First-principles data

With DFT-r2SCAN, we obtain for CaGeIn in No. 189 a cell volume per atom of 24.5 Å³ per atom.
With DFT-r2SCAN, we obtain for O6Ra2ThTi in No. 225 a formation energy of -3.42 eV/atom.
With DFT-r2SCAN, we obtain for Ga4La3Zn4 in No. 71 a ρλ product along the least favorable axis of 44.4 ×10⁻¹⁶ Ω m².
With r2SCAN+rVV10, we obtain for AgBrCl6Rb2 in No. 139 a closest Ag–Cl contact distance of 2.40 Å, a closest Br–Cl contact distance of 2.46 Å and a closest Rb–Cl contact distance of 3.61 Å.
Calculations on Ag5CuF6 in P-1 with DFT-r2SCAN yield a magnetization M of 0.08 Bohr magnetons per atom.
Calculations on AsPtSr in No. 109 with DFT-r2SCAN yield a R(450 nm) of 34 %, a R(550 nm) of 43 %, a R(633 nm) of 44 % and a R(650 nm) of 46 %.
Calculations on Ba2Zn(BO3)2 in R-3m with DFT-r2SCAN yield an electron effective mass mn* (density of states) of 0.47 m0, an electron effective density of states (Nc) at 300 K of 8e+18 cm^-3, an E_CB2 − E_CB1 of 1.11 eV, a mh* of 1.7 m0, a hole density-of-states effective mass of 1.9 m0 and an effective density of states in the valence band at 300 K of 6.7e+19 cm^-3.
With DFT-r2SCAN, we obtain for As3Sc4 in No. 220 a formation energy of -1.35 eV/atom.
Calculations on C6H13Cl2NO in No. 2 with r2SCAN+rVV10 yield an electron occupation of the 2p subshell per nitrogen atom of 3.3, an occupied N 2p band center relative to the valence band maximum of -6.93 eV, an electron occupation of the 3p subshell per chlorine atom of 5.4 and an occupied Cl 3p band center relative to the valence band maximum of -1.22 eV.
Calculations on ordered Mg0.25Zn0.75Cu in No. 123 with DFT-r2SCAN yield an electron occupation of the 3d subshell per copper atom of 9.8, a centroid of the occupied Cu 3d PDOS (EF = 0) of -3.36 eV, an electron occupation of the 3d subshell per zinc atom of 10 and a centroid of the occupied Zn 3d PDOS (EF = 0) of -7.66 eV.
With DFT-r2SCAN, we obtain for Ba6NiPt in No. 163 a N(EF) including spin-orbit coupling of 0.69 per eV per atom.
With DFT-r2SCAN, we obtain for Al3Cu3Ni2 in No. 189 a magnitude of CQ(Cu) of 14.9 MHz, a highest pure quadrupole resonance frequency of copper of 7.45 MHz, a principal EFG component Vzz at the Al site of 2.32 ×10²¹ V/m², an EFG asymmetry parameter η at the Al site of 0.61, a magnitude of CQ(Al) of 8.21 MHz and a highest pure quadrupole resonance frequency of aluminum of 2.32 MHz.